DFT results

| formula | space group | case | method | result |
|---|---|---|---|---|
| tetragonal intermetallic BaMg2PtAu(100) surface | I4mm, no. 107 | 4.4 Å slab | vdW-DF3-opt1 | WF 3.0 eV |
| orthorhombic HfSnSi2O8 | Cmmm, no. 65 | neutral H interstitial defect (H_i), 48-atom supercell, referenced to the pure elements | DFT (PBEsol) | ΔEf 1.7 eV |